Relaxed structures from a DFT study of interstitial H near the interface of SiO2 on Si(001) (model 2)

They can include metastable forms and reference structures, such as a clean host or a free molecule. Learned potentials proposed many of the starting structures, and made any amorphous part.

A periodic cell (H7O84Si167, charge -1), relaxed in r2SCAN:
258
Lattice="12.1738 0 0 0 12.1738 0 0.0833 -0.0539 29.9199" pbc="T T T"
H 12.116 8.171 0.054
Si 9.064 6.943 0.207
Si 7.02 10.739 0.539
Si 4.102 5.24 0.667
O 7.846 7.925 0.66
Si 0.929 0.399 0.815
O 8.6 5.566 0.92
H 3.522 1.226 1.108
Si 10.055 3.001 1.088
O 3.854 6.791 1.055
Si 11.159 7.748 1.092
O 2.038 11.413 1.141
Si 4.907 1.753 1.218
Si 0.018 4.09 1.22
Si 10.903 11.635 1.256
Si 7.309 8.833 1.94
O 2.979 9.092 1.881
Si 6.139 0.044 2.212
Si 8.728 4.584 2.229
Si 1.127 2.326 2.296
Si 4.73 3.751 2.37
Si 3.533 7.642 2.414
Si 9.913 1.142 2.478
Si 12.049 6.061 2.464
Si 10.987 9.648 2.465
Si 2.506 10.555 2.455
Si 6.733 4.266 3.534
Si 5.58 7.992 3.506
Si 7.922 0.654 3.635
Si 9.024 9.181 3.62
Si 4.345 11.488 3.616
Si 2.95 2.997 3.68
Si 1.79 6.669 3.705
Si 10.265 5.451 3.82
Si 0.629 10.214 3.829
Si 11.638 1.805 3.872
Si 6.122 6.118 4.899
Si 3.67 1.156 4.977
Si 7.3 2.471 4.99
Si 9.63 7.341 5.046
Si 4.931 9.705 5.018
Si 8.483 10.986 5.019
Si 2.384 4.83 5.052
Si 0.039 12.099 5.128
Si 10.964 3.648 5.157
Si 1.214 8.422 5.171
Si 4.284 5.47 6.312
Si 1.884 0.556 6.418
Si 5.479 1.823 6.353
Si 9.104 3.027 6.427
Si 7.849 6.696 6.408
Si 11.493 7.879 6.435
Si 3.096 9.084 6.407
Si 6.696 10.352 6.409
Si 10.326 11.533 6.405
Si 0.609 4.263 6.487
Si 6.087 0.006 7.743
Si 4.874 3.65 7.723
Si 9.731 1.187 7.764
Si 1.242 2.392 7.773
Si 8.493 4.865 7.769
Si 12.134 6.081 7.821
Si 3.673 7.261 7.751
Si 7.272 8.523 7.774
Si 10.927 9.72 7.783
Si 2.471 10.913 7.774
Si 7.914 0.58 9.116
Si 11.577 1.773 9.121
Si 3.057 3.03 9.123
Si 6.681 4.241 9.131
Si 1.825 6.705 9.128
Si 5.458 7.907 9.139
Si 9.101 9.113 9.132
Si 0.611 10.323 9.116
Si 4.277 11.569 9.12
Si 10.312 5.452 9.16
Si 3.656 1.196 10.502
Si 7.285 2.384 10.476
Si 10.939 3.591 10.472
Si 2.43 4.864 10.468
Si 6.096 6.088 10.486
Si 9.72 7.308 10.497
Si 1.212 8.527 10.511
Si 4.851 9.752 10.485
Si 8.523 10.943 10.497
Si 12.19 12.127 10.51
Si 9.114 2.954 11.826
Si 0.591 4.241 11.806
Si 4.266 5.474 11.822
Si 6.675 10.369 11.829
Si 1.845 0.56 11.886
Si 5.475 1.789 11.874
Si 7.911 6.713 11.864
Si 11.538 7.92 11.864
Si 3.03 9.18 11.869
Si 10.363 11.507 11.876
Si 8.523 4.817 13.12
Si 3.665 7.326 13.141
Si 9.731 1.141 13.228
Si 1.228 2.427 13.16
Si 4.893 3.651 13.187
Si 12.101 6.054 13.156
Si 7.317 8.599 13.196
Si 10.973 9.715 13.315
Si 6.027 12.12 13.266
Si 2.419 10.935 13.358
Si 1.797 6.701 14.391
Si 11.582 1.843 14.508
Si 3.065 3.035 14.508
Si 6.741 4.258 14.527
Si 10.288 5.371 14.531
Si 5.496 7.946 14.502
Si 7.874 0.515 14.586
Si 9.098 9.18 14.658
Si 0.589 10.319 14.777
Si 4.261 11.499 14.757
Si 2.536 4.957 15.727
Si 7.436 2.439 15.842
Si 6.332 6.192 15.814
Si 9.354 7.141 15.807
Si 11.152 3.655 15.929
Si 12.148 0.131 16.007
Si 3.672 1.287 15.967
Si 1.139 8.304 15.979
Si 4.839 9.553 16.114
Si 8.484 10.983 16.148
O 7.841 6.68 16.415
Si 4.235 6.006 17.03
Si 11.365 7.343 17.087
Si 10.103 0.274 17.244
Si 5.6 1.993 17.18
Si 9.406 2.634 17.154
Si 1.784 0.901 17.329
Si 0.829 4.795 17.329
Si 3.199 8.183 17.289
O 11.674 5.813 17.534
Si 6.738 9.953 17.531
O 5.423 3.364 18.044
H 2.163 11.94 18.212
O 6.015 0.849 18.253
H 1.681 5.692 18.286
O 11.304 8.234 18.448
Si 1.534 2.977 18.528
O 9.108 3.368 18.628
Si 4.308 4.353 18.693
O 3.011 8.528 18.893
Si 6.022 11.607 19.012
O 3.034 3.409 19.057
Si 7.282 8.383 19.329
O 9.805 10.19 19.28
O 8.833 7.827 19.398
Si 10.458 11.666 19.416
O 6.258 7.113 19.489
Si 10.218 8.664 19.539
O 4.532 11.364 19.622
O 0.583 2.833 19.85
O 12.034 11.65 19.868
O 4.902 4.91 20.098
Si 8.916 3.217 20.225
O 7.063 11.713 20.26
O 7.885 2.011 20.528
Si 2.946 8.31 20.493
Si 5.387 6.348 20.64
H 7.072 9.196 20.552
O 9.647 0.129 20.673
O 2.311 0.003 20.804
O 10.346 2.894 20.91
O 1.449 7.894 20.948
Si 8.107 0.493 21.03
O 8.276 4.509 20.984
O 4.076 7.245 20.992
O 10.973 8.608 20.959
Si 3.646 11.257 20.962
Si 11.917 2.705 21.205
O 3.252 9.717 21.218
Si 0.734 12.069 21.177
Si 12.197 7.867 21.707
O 0.127 1.252 21.812
O 11.732 6.322 21.787
O 6.322 5.997 21.931
O 4.542 11.721 22.222
O 0.128 3.796 22.324
Si 7.353 4.79 22.296
O 0.657 10.919 22.289
H 7.912 0.36 22.477
O 6.594 3.418 22.749
Si 12.019 5.247 22.942
O 0.094 8.579 23.178
O 8.249 5.222 23.588
Si 12.219 10.157 23.552
O 1.159 5.76 23.713
Si 4.589 0.007 23.76
O 4.964 1.573 23.754
O 10.712 10.716 23.788
O 10.824 5.287 24.017
Si 6.119 2.637 24.085
O 3.134 11.909 24.421
Si 9.431 4.78 24.608
O 5.701 11.392 24.618
O 9.552 3.164 24.722
O 7.333 1.84 24.825
O 8.201 10.635 24.764
O 0.965 10.448 24.866
O 3.241 5.2 25.022
O 5.608 6.347 24.956
O 6.319 8.873 24.95
Si 9.725 11.081 25.015
O 5.498 3.733 25.09
O 9.67 0.524 25.221
Si 1.655 5.386 25.186
Si 6.721 10.389 25.34
Si 8.838 1.902 25.431
Si 4.75 5.087 25.5
Si 2.381 10.956 25.479
O 0.98 3.961 25.613
Si 6.05 7.595 25.881
O 3.321 9.696 25.87
O 9.209 5.445 26.074
O 1.28 6.607 26.191
O 10.295 10.167 26.222
O 2.914 2.429 26.578
O 7.384 7.238 26.72
O 0.452 1.541 26.815
Si 1.379 2.895 26.773
O 4.861 7.901 26.934
O 2.138 11.726 26.878
O 8.774 2.217 27.014
O 6.667 10.536 26.973
O 4.735 5.155 27.117
H 3.63 2.658 27.18
Si 8.283 6.015 27.272
Si 3.731 8.991 27.278
O 12.013 8.491 27.489
Si 1.09 7.421 27.58
Si 11.119 9.861 27.566
Si 0.898 0.213 27.667
O 7.309 4.806 27.764
O 11.994 11.198 27.849
O 2.423 8.291 27.919
O 5.432 2.913 28.08
O 1.134 3.679 28.149
Si 5.774 4.504 28.155
O 5.5 0.289 28.262
O 4.412 10.051 28.311
Si 5.83 10.862 28.352
O 9.278 0.14 28.491
Si 8.875 1.709 28.529
O 9.155 6.586 28.518
O 0.92 6.27 28.727
O 9.996 9.772 28.758
Si 5.861 1.668 29.042
O 1.271 0.726 29.162
O 7.456 1.812 29.29
Si 1.307 4.778 29.299
O 9.877 2.637 29.394
O 5.49 5.121 29.613
Si 9.387 11.081 29.582
O 2.881 4.711 29.743

A periodic cell (H7O84Si167, charge -1), relaxed in r2SCAN:
258
Lattice="12.1738 0 0 0 12.1738 0 0.0833 -0.0539 29.9199" pbc="T T T"
H 12.095 8.15 0.049
Si 9.04 6.949 0.241
Si 7.008 10.745 0.546
Si 4.061 5.247 0.682
O 7.825 7.941 0.68
Si 0.915 0.404 0.83
O 8.566 5.586 0.975
H 3.51 1.222 1.137
Si 10.028 3.003 1.098
O 3.846 6.802 1.069
Si 11.144 7.747 1.1
Si 4.894 1.754 1.228
Si 12.162 4.093 1.218
O 2.027 11.42 1.158
Si 10.89 11.635 1.26
O 2.968 9.097 1.897
Si 7.294 8.848 1.957
Si 6.131 0.049 2.219
Si 1.109 2.335 2.298
Si 8.709 4.579 2.255
Si 4.712 3.754 2.376
Si 3.522 7.647 2.427
Si 9.901 1.141 2.485
Si 12.033 6.058 2.47
Si 10.98 9.649 2.469
Si 2.497 10.561 2.467
Si 6.713 4.26 3.546
Si 5.571 7.994 3.516
Si 7.913 0.651 3.642
Si 9.02 9.18 3.627
Si 4.34 11.489 3.622
Si 2.936 2.994 3.684
Si 1.778 6.664 3.708
Si 10.258 5.444 3.834
Si 0.62 10.214 3.835
Si 11.629 1.804 3.877
Si 6.113 6.117 4.903
Si 3.662 1.155 4.98
Si 7.291 2.465 4.997
Si 9.624 7.339 5.049
Si 4.924 9.707 5.023
Si 8.48 10.984 5.022
Si 2.376 4.827 5.055
Si 0.035 12.099 5.132
Si 10.959 3.642 5.166
Si 1.208 8.419 5.17
Si 4.276 5.466 6.311
Si 1.882 0.551 6.422
Si 5.473 1.817 6.356
Si 9.098 3.02 6.43
Si 7.843 6.691 6.407
Si 11.49 7.873 6.433
Si 3.09 9.081 6.406
Si 6.694 10.348 6.407
Si 10.324 11.528 6.406
Si 0.606 4.255 6.492
Si 6.086 -0.002 7.741
Si 4.871 3.647 7.72
Si 3.668 7.258 7.746
Si 9.729 1.18 7.764
Si 1.242 2.385 7.777
Si 8.489 4.86 7.766
Si 12.13 6.075 7.818
Si 7.269 8.518 7.768
Si 10.931 9.713 7.778
Si 2.475 10.907 7.776
Si 7.914 0.567 9.112
Si 11.576 1.761 9.12
Si 3.061 3.022 9.12
Si 6.679 4.237 9.127
Si 1.823 6.699 9.119
Si 5.456 7.902 9.129
Si 9.105 9.101 9.118
Si 0.614 10.316 9.113
Si 4.286 11.554 9.123
Si 10.308 5.444 9.154
Si 3.666 1.186 10.494
Si 7.284 2.375 10.463
Si 10.937 3.584 10.463
Si 2.435 4.861 10.456
Si 6.095 6.089 10.476
Si 9.717 7.299 10.487
Si 1.219 8.519 10.503
Si 4.865 9.737 10.49
Si 8.529 10.924 10.481
Si 12.191 12.115 10.509
Si 9.111 2.944 11.812
Si 0.595 4.233 11.785
Si 4.269 5.473 11.811
Si 11.537 7.92 11.845
Si 6.706 10.335 11.828
Si 1.857 0.545 11.872
Si 5.487 1.77 11.866
Si 7.906 6.715 11.856
Si 3.038 9.165 11.864
Si 10.36 11.482 11.867
Si 1.245 2.422 13.131
Si 8.495 4.808 13.092
Si 12.118 6.056 13.121
Si 3.683 7.32 13.146
Si 9.711 1.118 13.203
Si 4.9 3.646 13.159
Si 7.354 8.584 13.231
Si 6.056 12.091 13.239
Si 10.972 9.695 13.316
Si 2.426 10.921 13.345
Si 11.595 1.775 14.441
Si 1.795 6.713 14.376
Si 3.083 3.023 14.478
Si 6.731 4.245 14.521
Si 10.271 5.411 14.456
Si 5.517 7.94 14.519
Si 7.88 0.484 14.591
Si 9.139 9.153 14.722
Si 4.297 11.459 14.709
Si 0.585 10.32 14.757
Si 2.526 4.953 15.687
Si 7.397 2.411 15.823
Si 10.981 3.589 15.76
Si 6.343 6.175 15.819
Si 3.715 1.242 15.88
Si 9.401 7.087 15.875
Si 12.144 0.118 16
Si 1.148 8.323 15.968
Si 4.868 9.556 16.124
Si 8.523 10.989 16.186
O 7.863 6.628 16.427
Si 0.613 4.436 16.973
Si 4.202 6.008 17.023
Si 11.484 7.251 17.143
Si 1.858 0.846 17.218
Si 5.561 1.972 17.175
Si 9.332 2.63 17.15
Si 10.127 0.307 17.303
Si 3.202 8.203 17.286
Si 6.761 9.969 17.55
O 12.126 5.819 17.603
O 5.288 3.332 18.022
H 2.205 11.913 18.151
O 5.968 0.848 18.264
Si 1.464 2.841 18.437
O 8.989 3.488 18.52
O 11.328 8.059 18.531
Si 4.219 4.36 18.684
O 2.977 8.496 18.888
O 2.865 3.525 19.003
Si 6.044 11.614 19.042
O 9.998 10.209 19.172
O 8.841 7.915 19.449
Si 7.273 8.399 19.356
O 0.452 2.296 19.537
O 6.276 7.1 19.467
Si 10.566 11.704 19.478
Si 10.272 8.68 19.565
O 4.581 11.302 19.667
O 12.111 11.72 19.96
Si 9.011 3.289 20.147
O 4.848 4.922 20.068
O 7.114 11.764 20.252
O 8.028 2.035 20.457
Si 2.92 8.298 20.501
O 10.505 3.017 20.58
Si 5.387 6.343 20.621
H 6.994 9.204 20.57
O 9.688 0.057 20.738
O 2.402 0.082 20.804
H 0.842 4.142 20.79
O 1.443 7.815 20.946
Si 8.171 0.537 21.027
O 8.325 4.532 20.959
O 4.099 7.273 20.975
O 11.008 8.675 20.988
Si 3.653 11.247 20.991
Si 12.093 3.001 21.095
Si 0.818 0.134 21.217
O 3.168 9.724 21.202
O 0.346 1.542 21.82
Si 12.207 7.893 21.754
O 6.33 5.973 21.893
O 11.64 6.396 21.909
Si 7.395 4.79 22.267
O 4.562 11.625 22.271
O 0.706 11.187 22.381
H 7.914 0.456 22.468
O 11.698 3.76 22.596
O 6.631 3.414 22.704
Si 11.85 5.265 23.051
O 0.207 8.726 23.145
Si 0.085 10.298 23.544
O 8.262 5.237 23.568
O 5.017 1.556 23.698
O 1.118 5.673 23.679
Si 4.613 0 23.78
O 10.715 10.755 23.783
Si 6.144 2.646 24.044
O 10.781 5.554 24.242
O 3.16 11.964 24.464
Si 9.408 4.859 24.661
O 5.708 11.401 24.674
O 7.362 1.884 24.808
O 9.574 3.245 24.773
O 8.209 10.665 24.788
O 0.952 10.546 24.908
O 5.483 3.736 25.033
O 3.232 5.217 24.987
O 5.622 6.345 24.966
O 6.339 8.875 24.992
Si 9.736 11.128 25.01
O 9.683 0.572 25.212
Si 1.639 5.373 25.155
Si 8.863 1.957 25.426
Si 6.738 10.394 25.374
Si 4.738 5.083 25.471
Si 2.385 11.012 25.505
O 0.977 3.965 25.645
Si 6.016 7.596 25.907
O 3.299 9.726 25.875
O 9.078 5.466 26.125
O 1.276 6.615 26.152
O 10.302 10.225 26.228
O 2.908 2.424 26.57
O 0.442 1.531 26.83
Si 1.374 2.884 26.779
O 7.292 7.253 26.838
O 4.779 7.88 26.905
O 2.165 11.752 26.927
O 8.761 2.228 27.02
O 6.678 10.531 27.01
O 4.711 5.124 27.093
H 3.623 2.624 27.182
Si 8.206 6.023 27.342
Si 3.686 8.994 27.272
Si 1.058 7.415 27.541
O 11.976 8.48 27.469
Si 11.115 9.869 27.561
Si 0.898 0.215 27.69
O 7.267 4.791 27.839
O 2.372 8.303 27.913
O 12.015 11.182 27.885
O 5.385 2.893 28.09
O 1.137 3.643 28.176
Si 5.721 4.486 28.16
O 5.459 0.269 28.283
O 4.401 10.021 28.32
Si 5.808 10.846 28.367
O 9.276 0.148 28.499
Si 8.854 1.714 28.527
O 9.121 6.581 28.563
O 0.882 6.256 28.686
O 9.988 9.777 28.755
Si 5.833 1.652 29.045
O 1.255 0.742 29.186
O 7.428 1.794 29.283
Si 1.267 4.78 29.288
O 9.839 2.645 29.41
O 5.425 5.112 29.611
Si 9.378 11.083 29.577
O 2.824 4.733 29.785

A periodic cell (H7O84Si167, charge -1), relaxed in r2SCAN:
258
Lattice="12.1738 0 0 0 12.1738 0 0.0833 -0.0539 29.9199" pbc="T T T"
H 12.11 8.181 0.062
Si 9.052 6.939 0.203
Si 7.015 10.734 0.545
Si 4.105 5.235 0.668
O 7.836 7.919 0.667
Si 0.923 0.394 0.819
O 8.597 5.562 0.924
H 3.514 1.216 1.127
Si 10.053 2.994 1.093
O 3.865 6.789 1.054
Si 11.15 7.743 1.089
O 2.035 11.408 1.14
Si 4.899 1.746 1.216
Si 0.015 4.08 1.227
Si 10.899 11.628 1.258
Si 7.305 8.83 1.943
O 2.981 9.088 1.881
Si 6.138 0.043 2.211
Si 8.726 4.579 2.228
Si 1.125 2.319 2.301
Si 4.73 3.744 2.369
Si 3.535 7.637 2.409
Si 9.913 1.136 2.482
Si 12.045 6.057 2.46
Si 10.983 9.641 2.465
Si 2.506 10.551 2.451
Si 6.732 4.259 3.53
Si 5.58 7.987 3.504
Si 7.921 0.649 3.633
Si 9.023 9.175 3.619
Si 4.345 11.485 3.611
Si 2.95 2.991 3.678
Si 1.789 6.663 3.697
Si 10.265 5.447 3.817
Si 0.629 10.209 3.824
Si 11.638 1.798 3.875
Si 6.123 6.112 4.89
Si 3.672 1.151 4.972
Si 7.304 2.466 4.987
Si 2.385 4.826 5.045
Si 9.632 7.337 5.04
Si 4.934 9.703 5.011
Si 8.486 10.982 5.013
Si 0.044 12.093 5.126
Si 10.965 3.644 5.154
Si 1.218 8.416 5.161
Si 5.483 1.817 6.345
Si 4.285 5.465 6.3
Si 1.891 0.552 6.414
Si 9.106 3.022 6.422
Si 7.85 6.689 6.398
Si 11.496 7.874 6.425
Si 3.099 9.081 6.395
Si 6.701 10.347 6.397
Si 10.331 11.527 6.398
Si 0.612 4.259 6.48
Si 6.096 -0.002 7.731
Si 4.879 3.647 7.709
Si 3.676 7.258 7.735
Si 9.737 1.181 7.756
Si 1.248 2.389 7.766
Si 8.494 4.862 7.759
Si 12.137 6.078 7.811
Si 7.276 8.517 7.759
Si 10.936 9.715 7.773
Si 2.483 10.907 7.766
Si 7.92 0.571 9.105
Si 11.583 1.767 9.112
Si 3.067 3.028 9.11
Si 6.683 4.237 9.121
Si 10.313 5.451 9.147
Si 1.83 6.705 9.11
Si 5.462 7.902 9.119
Si 9.107 9.106 9.114
Si 0.622 10.32 9.103
Si 4.295 11.555 9.11
Si 2.442 4.87 10.447
Si 3.676 1.189 10.476
Si 7.29 2.377 10.459
Si 10.94 3.59 10.454
Si 6.096 6.09 10.469
Si 9.725 7.307 10.483
Si 1.227 8.525 10.496
Si 4.87 9.737 10.479
Si 8.527 10.93 10.48
Si 12.198 12.12 10.499
Si 9.119 2.947 11.808
Si 0.599 4.246 11.771
Si 4.27 5.483 11.812
Si 7.908 6.72 11.843
Si 11.546 7.931 11.842
Si 6.695 10.347 11.828
Si 1.871 0.549 11.853
Si 5.487 1.778 11.857
Si 3.046 9.17 11.858
Si 10.366 11.487 11.857
Si 1.259 2.43 13.098
Si 8.503 4.817 13.081
Si 12.125 6.066 13.118
Si 9.717 1.116 13.197
Si 4.904 3.652 13.155
Si 3.687 7.331 13.153
Si 7.35 8.586 13.214
Si 6.036 12.105 13.244
Si 10.981 9.709 13.315
Si 2.438 10.929 13.335
Si 11.627 1.768 14.408
Si 10.281 5.41 14.449
Si 1.793 6.73 14.386
Si 3.074 3.042 14.467
Si 6.739 4.256 14.508
Si 5.52 7.967 14.524
Si 7.872 0.483 14.575
Si 9.136 9.144 14.697
Si 4.27 11.497 14.739
Si 0.609 10.333 14.75
Si 10.994 3.566 15.719
Si 2.536 4.967 15.69
Si 7.404 2.417 15.8
Si 6.349 6.191 15.808
Si 3.656 1.292 15.918
Si 9.404 7.09 15.866
Si 12.171 0.129 15.991
Si 1.147 8.345 15.979
Si 4.877 9.59 16.14
Si 8.504 10.962 16.152
O 7.867 6.636 16.417
Si 0.601 4.451 16.946
Si 4.213 6.042 17.021
Si 5.551 2.011 17.132
Si 9.371 2.56 17.102
Si 11.472 7.271 17.146
Si 10.13 0.248 17.209
Si 1.807 0.907 17.327
Si 3.211 8.235 17.287
O 12.135 5.84 17.565
Si 6.765 9.998 17.586
O 5.293 3.367 17.989
O 5.925 0.856 18.185
H 2.2 11.943 18.199
Si 1.452 2.982 18.529
O 9.202 3.341 18.486
O 11.306 8.035 18.559
Si 4.265 4.405 18.681
O 2.994 8.534 18.892
O 2.89 3.605 19.023
Si 6.069 11.69 19.056
O 9.954 10.181 19.157
Si 7.255 8.439 19.411
Si 10.509 11.688 19.399
O 8.804 7.899 19.469
O 6.233 7.173 19.589
Si 10.232 8.659 19.572
O 4.597 11.345 19.66
O 0.492 2.861 19.818
H 10.127 4.76 19.941
O 12.081 11.71 19.873
O 4.905 4.922 20.069
Si 9.205 3.587 20.18
O 8.067 2.265 20.324
O 7.088 11.968 20.27
Si 2.926 8.319 20.501
O 9.651 0.122 20.61
H 7.04 9.302 20.599
Si 5.349 6.345 20.693
O 2.365 -0.027 20.798
Si 8.198 0.806 20.93
O 1.413 7.965 20.933
O 3.994 7.198 20.988
O 10.952 8.68 21.008
Si 3.699 11.24 20.991
O 10.344 2.731 21.102
O 8.194 4.584 21.102
O 3.304 9.7 21.234
Si 0.79 12.088 21.192
Si 11.924 2.709 21.254
Si 12.18 7.913 21.729
O 0.29 1.295 21.846
O 11.734 6.372 21.788
O 6.192 5.981 22.028
O 0.21 3.854 22.295
O 0.669 10.935 22.301
O 4.572 11.7 22.264
H 8.015 0.722 22.389
Si 7.261 4.777 22.366
O 6.487 3.396 22.782
Si 11.983 5.27 22.925
O 0.097 8.607 23.204
Si 12.211 10.186 23.566
O 8.1 5.187 23.718
Si 4.581 -0.012 23.801
O 4.905 1.558 23.826
O 1.073 5.807 23.769
O 10.704 10.743 23.794
O 10.725 5.262 23.924
Si 6.063 2.627 24.13
O 3.12 11.866 24.434
Si 9.376 4.76 24.613
O 9.531 3.148 24.748
O 5.692 11.392 24.675
O 8.193 10.598 24.774
O 7.287 1.843 24.867
O 0.936 10.463 24.896
O 3.184 5.175 25.038
O 5.534 6.349 24.978
O 6.283 8.864 24.963
Si 9.708 11.076 25.022
O 5.447 3.723 25.144
Si 1.602 5.39 25.212
O 9.626 0.511 25.252
Si 8.801 1.896 25.446
Si 6.715 10.369 25.36
Si 4.694 5.081 25.522
Si 2.361 10.941 25.506
O 0.918 3.967 25.636
Si 6.021 7.584 25.892
O 3.284 9.671 25.908
O 9.24 5.433 26.096
O 1.272 6.605 26.238
O 10.294 10.161 26.225
O 2.871 2.412 26.566
O 7.376 7.219 26.695
O 0.419 1.537 26.831
Si 1.343 2.893 26.776
O 2.126 11.727 26.899
O 8.747 2.215 27.033
O 4.862 7.903 26.979
O 6.675 10.505 26.998
H 3.601 2.67 27.139
O 4.689 5.155 27.144
Si 8.278 6.005 27.259
Si 3.72 8.982 27.314
O 12.01 8.494 27.519
Si 1.083 7.421 27.62
Si 11.109 9.86 27.574
Si 0.881 0.214 27.678
O 7.289 4.805 27.749
O 11.979 11.198 27.872
O 2.419 8.28 27.973
O 5.424 2.906 28.08
Si 5.757 4.5 28.149
O 1.134 3.674 28.162
O 5.513 0.282 28.264
O 4.402 10.057 28.334
Si 5.828 10.853 28.361
O 9.262 0.138 28.507
Si 8.861 1.708 28.541
O 9.131 6.585 28.518
O 0.904 6.267 28.765
O 9.981 9.768 28.764
Si 5.856 1.666 29.04
O 1.258 0.731 29.172
O 7.447 1.818 29.316
Si 1.302 4.771 29.311
O 9.872 2.631 29.404
O 5.493 5.106 29.618
Si 9.376 11.076 29.588
O 2.874 4.708 29.762
